Computed values

Nb2Pt9Au (space group P4/mmm), neutral Pt-on-Nb antisite, 24-atom cell by HSE → density of states within about 0.4 eV of the Fermi level 0.653 states/eV per atom
PuPt2 (space group Fd-3m) by GGA-PBEsol → density of states within about 0.4 eV of the Fermi level 2.221 states/eV per atom, spin polarisation near the Fermi level 79.70 %, largest spin moment on one atom 4.968 μB
Al4MoNi2Ti (space group Pmm2, No. 25) by HISS → density of states within about 0.4 eV of the Fermi level 0.368 states/eV per atom
Au6Pd (space group P4/mmm, No. 123) by GGA-PBEsol → density of states within about 0.4 eV of the Fermi level 0.292 states/eV per atom
C5HfTa2V2 (space group R3m, No. 160), point defect Vac_V^{×} (site 1 of 2), 40-atom supercell by GGA-PBEsol → density of states within about 0.4 eV of the Fermi level 0.350 states/eV per atom
Al3IrMg2 (space group R-3m, No. 166), point defect V_Ir^{×}, 24-atom supercell by HSE → density of states within about 0.4 eV of the Fermi level 0.280 states/eV per atom
As3Se2 (space group R-3m, No. 166), point defect P_As (3-fold site), 1 in every 21 substituted by rVV10 → density of states within about 0.4 eV of the Fermi level 0.486 states/eV per atom
LaRu2YZn (space group Cm, No. 8), point defect Ti_Y, 1 in every 6 substituted by vdW-DF-C09 → density of states within about 0.4 eV of the Fermi level 0.802 states/eV per atom
FrGaP (space group Immm, No. 71), point defect Si_P, 16.7% Si substitution by HSE12 → density of states within about 0.4 eV of the Fermi level 0.163 states/eV per atom
Co4Si4TaTi3 (space group Pmm2, No. 25) by LDA → density of states within about 0.4 eV of the Fermi level 0.848 states/eV per atom
CoSc5Zn4 (space group P4/mmm, No. 123), point defect Hg_Zn (8-fold site), 1 in every 16 substituted by r²SCAN → density of states within about 0.4 eV of the Fermi level 0.660 states/eV per atom, spin polarisation near the Fermi level 4.21 %
Li2N2U (space group P-3m1, No. 164), point defect C_N, 1 in every 18 substituted by PBEsol+D4 → density of states within about 0.4 eV of the Fermi level 0.830 states/eV per atom, spin polarisation near the Fermi level 52.62 %, net spin moment of the cell 14.69 μB, largest spin moment on one atom 1.274 μB